Ga2O3 (amorphous), Ga atom (bonded to 4 O; 3.31 Å from the defect) at interstitial H (charge -1; as a hydroxyl; nearest metals Ga at 2.4 Å, Ga at 2.4 Å, Ga at 2.9 Å, Ga at 3.3 Å and Ga at 3.4 Å) / r2SCAN (remark: such values missed their lab check; a learned potential made the glass; metals trap two of the electrons; includes a lasting rearrangement of the glass) / ⁷¹Ga NMR quadrupolar coupling parameter C_Q: 9.6 MHz / quadrupolar asymmetry: 0.54
amorphous Ga-Zn oxide (Ga:Zn = 1:2), Ga atom (bonded to 4 O; 2.94 Å from the defect) at interstitial H (charge +1; as a hydroxyl; nearest metals Zn at 2.3 Å, Zn at 2.5 Å, Ga at 2.6 Å, Zn at 2.8 Å and Ga at 2.9 Å) / r2SCAN (remark: such values missed their lab check; a learned potential made the glass; includes a lasting rearrangement of the glass; the sign means little, as η is near 1) / ⁷¹Ga NMR quadrupolar coupling parameter C_Q: -9.3 MHz / quadrupolar asymmetry: 0.98
amorphous In-Ga-Zn-O (In:Ga:Zn = 2:3:1), Ga atom (bonded to 4 O; 3.85 Å from the defect) at an O vacancy (charge 0; the missing O was bonded to 2 In, 1 Ga and 1 Zn; nearest metals In at 1.9 Å, Ga at 2.2 Å, Zn at 2.4 Å, In at 2.8 Å and Ga at 3.5 Å) / r2SCAN (remark: such values missed their lab check; a learned potential made the glass) / ⁷¹Ga NMR quadrupolar coupling parameter C_Q: -15.8 MHz / quadrupolar asymmetry: 0.37
amorphous In-Ga-Zn-O (In:Ga:Zn = 1:4:1), Ga atom (bonded to 4 O; 3.28 Å from the defect) at interstitial H (charge +1; as a hydroxyl; nearest metals Ga at 2.2 Å, Zn at 2.4 Å, Ga at 2.7 Å, In at 2.8 Å and In at 2.9 Å) / r2SCAN (remark: such values missed their lab check; a learned potential made the glass) / ⁷¹Ga NMR quadrupolar coupling parameter C_Q: 10.4 MHz / quadrupolar asymmetry: 0.54
amorphous In-Ga-Zn oxide (In:Ga:Zn = 3:2:1), Ga atom (bonded to 4 O at 1.82 to 1.89 Å) (the higher in coupling of 2 such), defect-free, quenched sample 7 / HSE06 on r2SCAN geometries (remark: such values missed their lab check; a learned potential made the glass) / ⁷¹Ga NMR quadrupolar coupling parameter C_Q: 19.5 MHz
amorphous In-Ga-Zn-O (In:Ga:Zn = 1:3:2), Ga atom (bonded to 4 O; 3.47 Å from the defect) at an O vacancy (charge 0; the missing O was bonded to 2 In and 1 Ga; nearest metals In at 1.3 Å, In at 1.8 Å, Ga at 2.9 Å, Zn at 3.3 Å and Zn at 3.5 Å) / LAK on r2SCAN geometries (remark: such values missed their lab check; a learned potential made the glass) / ⁷¹Ga NMR quadrupolar coupling parameter C_Q: 9.6 MHz
gallium zinc oxide (amorphous, 5 Ga per 1 Zn), Ga atom (bonded to 4 O at 1.83 to 1.89 Å) (the lower in coupling of 2 such), defect-free, quenched sample 3 / HSE06 on r2SCAN geometries (remark: such values missed their lab check; a learned potential made the glass) / ⁷¹Ga NMR quadrupolar coupling parameter C_Q: 12.1 MHz
amorphous In-Ga-Zn-O (In:Ga:Zn = 2:1:1), Ga atom (bonded to 4 O; 3.12 Å from the defect) at interstitial H (charge -1; as H on metal; nearest metals In at 1.8 Å, In at 2.1 Å, In at 2.8 Å, Ga at 3.1 Å and In at 3.2 Å) / HSE06 on r2SCAN geometries (remark: such values missed their lab check; a learned potential made the glass; usually not the lowest form at this charge) / ⁷¹Ga NMR quadrupolar coupling parameter C_Q: 16.3 MHz
indium gallium oxide (amorphous, 1 In per 5 Ga), Ga atom (bonded to 4 O; 3.84 Å from the defect) at interstitial H (charge +1; as a hydroxyl; nearest metals Ga at 2.3 Å, Ga at 2.5 Å, Ga at 2.7 Å, In at 2.9 Å and In at 3.1 Å) / LAK on r2SCAN geometries (remark: such values missed their lab check; a learned potential made the glass) / ⁷¹Ga NMR quadrupolar coupling parameter C_Q: 17.5 MHz
amorphous Ga-Zn oxide (Ga:Zn = 2:1), Ga atom (bonded to 4 O at 1.81 to 1.94 Å) (the lower in coupling of 2 such), defect-free, quenched sample 7 / HSE06 on r2SCAN geometries (remark: such values missed their lab check; a learned potential made the glass) / ⁷¹Ga NMR quadrupolar coupling parameter C_Q: 19.3 MHz
gallium zinc oxide (amorphous, 1 Ga per 1 Zn), Ga atom (neighbours O at 1.81, 1.82 and 1.93 Å; H at 1.65 Å; nearest metal Zn at 3.00 Å; 1.65 Å from the defect) at an O vacancy holding two H (charge +2; as one H on metal and a hydroxyl; the missing O was bonded to 1 Ga and 2 Zn; nearest metals Ga at 1.7 Å, Zn at 2.1 Å, Zn at 2.1 Å, Zn at 2.9 Å and Zn at 3.8 Å) / HSE06 on r2SCAN geometries (remark: such values missed their lab check; a learned potential made the glass) / ⁷¹Ga NMR quadrupolar coupling parameter C_Q: 15.2 MHz / quadrupolar asymmetry: 0.75
amorphous In-Ga-Zn-O (In:Ga:Zn = 1:1:2), Ga atom (bonded to 4 O at 1.80 to 1.89 Å) (the highest in coupling of 3 such), defect-free, quenched sample 8 / r2SCAN (remark: such values missed their lab check; a learned potential made the glass) / ⁷¹Ga NMR quadrupolar coupling parameter C_Q: 20.0 MHz / quadrupolar asymmetry: 0.56
amorphous In-Ga oxide (In:Ga = 1:1), Ga atom (bonded to 4 O; to 5 O without the defect; 2.83 Å from the defect) at an O vacancy holding one H (charge +1; as H on metal; the missing O was bonded to 1 In and 2 Ga; nearest metals Ga at 1.6 Å, In at 2.2 Å, Ga at 2.8 Å, In at 3.4 Å and Ga at 3.6 Å) / r2SCAN (remark: such values missed their lab check; a learned potential made the glass; includes a lasting rearrangement of the glass) / ⁷¹Ga NMR quadrupolar coupling parameter C_Q: 11.2 MHz / quadrupolar asymmetry: 0.49
amorphous In-Ga-Zn oxide (In:Ga:Zn = 2:1:3), Ga atom (bonded to 4 O; 3.85 Å from the defect) at an O vacancy (charge 0; the missing O was bonded to 2 In and 1 Zn; nearest metals In at 2.0 Å, Zn at 2.3 Å, In at 2.6 Å, Zn at 2.6 Å and In at 3.0 Å) / LAK on r2SCAN geometries (remark: such values missed their lab check; a learned potential made the glass; it may ionize in a larger cell) / ⁷¹Ga NMR quadrupolar coupling parameter C_Q: 17.9 MHz
indium gallium oxide (amorphous, 2 In per 1 Ga), Ga atom (bonded to 4 O; 3.52 Å from the defect) at an O vacancy holding one H (charge -1; as H on metal; the missing O was bonded to 1 In and 2 Ga; nearest metals In at 1.5 Å, Ga at 2.1 Å, Ga at 2.1 Å, In at 3.2 Å and Ga at 3.4 Å) / LAK on r2SCAN geometries (remark: such values missed their lab check; a learned potential made the glass; the structure isn't a minimum in HSE06; it may ionize in a larger cell; metals trap two of the electrons, and in HSE06 such forms are almost never as stable as charge +1; the sign means little, as η is near 1) / ⁷¹Ga NMR quadrupolar coupling parameter C_Q: -21.5 MHz
amorphous In-Ga-Zn oxide (In:Ga:Zn = 2:1:2), Ga atom (bonded to 5 O; 3.69 Å from the defect) at interstitial H (charge +1; as a hydroxyl; nearest metals Ga at 2.4 Å, Zn at 2.4 Å, Ga at 2.9 Å, Zn at 3.0 Å and In at 3.3 Å) / LAK on r2SCAN geometries (remark: such values missed their lab check; a learned potential made the glass) / ⁷¹Ga NMR quadrupolar coupling parameter C_Q: -19.3 MHz
amorphous In-Ga-Zn-O (In:Ga:Zn = 1:3:6), Ga atom (bonded to 5 O at 1.83 to 2.20 Å), defect-free, quenched sample 5 / r2SCAN (remark: such values missed their lab check; a learned potential made the glass) / ⁷¹Ga NMR quadrupolar coupling parameter C_Q: 27.8 MHz / quadrupolar asymmetry: 0.42
amorphous In-Ga-Zn-O (In:Ga:Zn = 4:1:1), Ga atom (bonded to 4 O; 3.60 Å from the defect) at an O vacancy holding one H (charge +1; as H on metal; the missing O was bonded to 2 In, 1 Ga and 1 Zn; nearest metals Ga at 1.6 Å, Zn at 2.1 Å, In at 2.4 Å, In at 2.5 Å and Ga at 3.2 Å) / r2SCAN (remark: such values missed their lab check; a learned potential made the glass; the sign means little, as η is near 1) / ⁷¹Ga NMR quadrupolar coupling parameter C_Q: -9.0 MHz / quadrupolar asymmetry: 0.91
amorphous Ga-Zn oxide (Ga:Zn = 1:5), Ga atom (neighbours O at 1.84, 1.84 and 1.86 Å; H at 1.58 Å; nearest metal Zn at 2.84 Å; 1.58 Å from the defect) at an O vacancy holding two H (charge 0; as two H on metals; the missing O was bonded to 1 Ga and 3 Zn; nearest metals Zn at 1.6 Å, Ga at 2.0 Å, Zn at 2.2 Å, Zn at 2.3 Å and Ga at 3.3 Å) / LAK on r2SCAN geometries (remark: such values missed their lab check; a learned potential made the glass) / ⁷¹Ga NMR quadrupolar coupling parameter C_Q: -17.0 MHz / quadrupolar asymmetry: 0.66
indium gallium oxide (amorphous, 1 In per 2 Ga), Ga atom (bonded to 4 O; to 5 O without the defect; 2.61 Å from the defect) at interstitial H (charge -1; as a hydroxyl; nearest metals Ga at 2.4 Å, Ga at 2.5 Å, Ga at 2.6 Å, Ga at 2.6 Å and In at 2.8 Å) / r2SCAN (remark: such values missed their lab check; a learned potential made the glass; metals trap two of the electrons, and in HSE06 such forms are almost never as stable as charge +1; includes a lasting rearrangement of the glass) / ⁷¹Ga NMR quadrupolar coupling parameter C_Q: -13.5 MHz / quadrupolar asymmetry: 0.47
indium gallium oxide (amorphous, 3 In per 1 Ga), Ga atom (with a share of the trapped electrons; neighbours O at 1.86, 1.91 and 2.00 Å; nearest metal In at 2.85 Å; 3.43 Å from the defect) at an O vacancy holding one H (charge -1; as H on metal; the missing O was bonded to 2 In and 2 Ga; nearest metals Ga at 1.8 Å, In at 2.3 Å, In at 2.6 Å, Ga at 3.4 Å and Ga at 3.5 Å) / r2SCAN (remark: such values missed their lab check; a learned potential made the glass; the structure isn't a minimum in HSE06; it may ionize in a larger cell; metals trap two of the electrons, and in HSE06 such forms are almost never as stable as charge +1; includes a lasting rearrangement of the glass; the sign means little, as η is near 1) / ⁷¹Ga NMR quadrupolar coupling parameter C_Q: 15.6 MHz / quadrupolar asymmetry: 0.91